Calculated properties

Q: What does HSE12s give for Ge_{C} (next to 3 Si and 1 Ta) in C4SiTaTi2 in P3m1 (1 of 16 replaced)?
A: The density of states within about 0.4 eV of the Fermi level is 0.171 states/eV per atom.

Q: What does PBEsol+DMFT give for L12 Fe3Ge?
A: The largest lasting moment of a d shell in the paramagnet is 1.748 μB and the largest instantaneous moment of a d shell is 2.309 μB.

Q: What does HSE06 give for neutral Zn_{Mg} in ordered Mg0.25Zn0.75Se0.25Te0.75 in Pmm2 (cell size N_atoms = 32)?
A: The calculated widest gap near the Fermi level is 2.109 eV and the calculated gap between filled and empty levels is 2.109 eV.

Task: estimate the SevenNet-l3i5 (machine-learned potential) result for CoMoNb2 in Fm-3m.
Answer: lowest optical phonon at the zone centre (negative if imaginary) -82.24 cm⁻¹